DFT results

At the LDA+U level, H₄MnO₂BrCl in Cm shows a largest local magnetic moment (spin contribution) of 4.501 Bohr magnetons.
According to DFT-PBEsol, CdMnS2 in Cm (remark: doubtful) has a harmonic mean of the directional hole effective masses of 1.162 m0.
According to DFT-PBE, IrMn in P4/mmm (remark: not the ground state) has an elastic tensor component C12 of 63.83 GPa, an elastic tensor component C13 of 178.7 GPa, an elastic tensor component C33 of 450.6 GPa, an elastic tensor component C44 of 219.0 GPa, a largest local magnetic moment (spin contribution) of 1.415 Bohr magnetons and a ν_VRH of 0.224.
At the DFT-PBEsol level, a sheet of BiScSeTe2 (+4.8% uniaxial strain along a shortest lattice vector) shows an energy difference ΔE with respect to the unstrained lattice of 12.35 meV/atom and an in-plane uniaxial stress (+ tensile, − compressive) of 2.829 N/m.
According to DFT-PBE, rock-salt YN in Fm-3m (-0.8% uniaxial strain along [110]) (remark: without LO-TO splitting) has a highest optical phonon frequency at Γ of 186 cm-1.
Measurements on InP (F-43m) find a band gap of 1.35 eV (300 K). According to HSE06@PBE, zinc-blende InP in F-43m has a calculated minimum direct band gap of 1.248 eV.
According to DFT-PBE, Ir in Im3̄m (remark: doubtful) has a magnetic moment per atom of 0.48 Bohr magnetons per atom.
At the rSCAN level, D019 V3Sn in P63/mmc shows a mean density of states in a window of roughly ±0.2 eV centred on E_F of 1.179 states/eV per atom.
At the MACE-MPA-0 (machine-learned potential) level, In₄PAs₃ in Pc shows a formation energy of -0.24 eV/atom.
Experimentally, NiSi (Pnma) has a density of 5.93 g/cm³. At the DFT-PBEsol level, CsCl-type NiSi shows a D_calc of 6.527 g cm⁻³, a mean NN distance of 2.429 Å, an a of 2.805 Å and a d_min(Ni–any atom) of 2.429 Å.
According to DFT (r2SCAN), Ta₆RhPt in P4/mmm has a mean density of states in a window of roughly ±0.2 eV centred on E_F of 0.753 states/eV per atom.
At the DFT-PBE level, PbVO₂Se in P4/mmm shows a mean density of states in a window of roughly ±0.2 eV centred on E_F of 0.364 states/eV per atom, a spin polarisation of the electronic states near the Fermi level of 89.43 % and a largest local magnetic moment (spin contribution) of 0.962 Bohr magnetons.
At the PBE+D3(BJ) level, VPbSSe3 in P3m1 shows a formation energy of -0.29 eV/atom.
According to DFT (LDA), a two-dimensional structure of GeBiInTe₄ (remark: doubtful) has an E_vac − E_VBM of 5.26 eV.
At the PET-MAD-S 1.6 (machine-learned potential) level, MgZnCl4 in I41/amd shows a formation energy of -1.34 eV/atom.
According to DFT-PBEsol, Hf₂S₂SeTe in Pm (-1.5% uniaxial strain along [010]) (remark: doubtful: the average over energy may be far from the value at the Fermi level itself, and can even change the other way) has a mean density of states in a window of roughly ±0.4 eV centred on E_F of 0.343 states/eV per atom.